Computed values

crystal, space group, case, method, calculated smallest direct gap [eV]
rhombohedral ordered Mg0.4Zn0.6S0.2Se0.8, R3m, "biaxial ε∥ = +0.8%, (10-10) plane", LDA, 1.194